DFT results

palladium at the Σ5 (210)[001] symmetric tilt grain boundary in bcc molybdenum, most stable site, one solute atom per 0.89 nm² by r²SCAN -> distance between the palladium solute and its closest molybdenum neighbor 2.86 angstrom, Pd solute charge from Bader analysis -0.77 e, Voronoi volume of the Pd solute 18.4 Å³